First-principles data

(20-21)-oriented NiAs-type palladium antimonide surface by r²SCAN => work function 4.63 eV
(40-1)-oriented monoclinic Cu<sub>2</sub>ZrTe<sub>3</sub> surface [C2/m] by GGA-PBEsol => work function 4.40 eV
(104)-oriented tetragonal Fe<sub>3</sub>CoAl<sub>4</sub> surface [P4/mmm] by r²SCAN => work function 4.59 eV
(201)-oriented monoclinic Na<sub>5</sub>Pd<sub>2</sub>Tl<sub>5</sub> surface [C2/m] by r²SCAN => work function 2.51 eV
Mg5Cd6 [Cmmm], (021) surface by r²SCAN => work function 3.69 eV
(100)-oriented orthorhombic SrPdIn<sub>4</sub> surface [Cmcm] by r²SCAN => work function 3.85 eV
(107)-oriented tetragonal Na<sub>5</sub>Ca<sub>2</sub> surface [I4/mmm] by r²SCAN => work function 2.82 eV
(010)-oriented orthorhombic InGe<sub>2</sub>Te<sub>3</sub> surface [Immm] by r²SCAN+rVV10 => work function 4.36 eV
(10-17)-oriented rhombohedral NbMo<sub>6</sub> surface [R-3m] by r²SCAN => work function 4.49 eV
(110)-oriented tetragonal GaBi<sub>2</sub>Te surface [P4/mmm] by r²SCAN+rVV10 => work function 4.36 eV
(101)-oriented tetragonal BaAgIn<sub>6</sub> surface [P4/mmm] by r²SCAN => work function 3.40 eV
(10-11)-oriented hexagonal CaAu<sub>2</sub>Zn<sub>3</sub> surface [P6/mmm] by r²SCAN => work function 4.19 eV
(100)-oriented body-centered tetragonal niobium dioxide surface [I4<sub>1</sub>/a] by r²SCAN => work function 3.89 eV
(121)-oriented orthorhombic MgCoNi surface [Imma] by r²SCAN => work function 4.07 eV
(110)-oriented full-Heusler Co<sub>2</sub>TiGe surface by r²SCAN => work function 4.38 eV
Zr2Ir3In2 [R-3m], (0001) surface by r²SCAN => work function 4.38 eV
Y4PtZn [F-43m], (110) surface by r²SCAN => work function 3.28 eV
(011)-oriented orthorhombic Ho<sub>2</sub>Ni<sub>2</sub>Al surface [Immm], spin-restricted by r²SCAN => work function 2.97 eV
(112)-oriented tetragonal ScRu<sub>2</sub>Al surface [P4/mmm] by r²SCAN => work function 3.95 eV
Nb3Al2 [P4/mbm], (210) surface by r²SCAN => work function 4.11 eV
Li2HgBi [I4/mmm], (114) surface by r²SCAN+rVV10 => work function 3.80 eV
(112)-oriented orthorhombic Sc<sub>3</sub>MgC<sub>4</sub> surface [Immm] by r²SCAN => work function 3.41 eV
L12 MnPt3 [Pm-3m], (111) surface by r²SCAN => work function 5.13 eV
Sc6Se5 [C2/m], (131) surface by r²SCAN => work function 3.11 eV